Computed values

- MnAl2Ge (Cmcm): PBEsol+DMFT theoretical bandgap 0.00 eV
- monoclinic ordered In₀.₅Ga₀.₅S (C2/c), (001) facet, 11.9 Å film: HISS theoretical bandgap 1.96 eV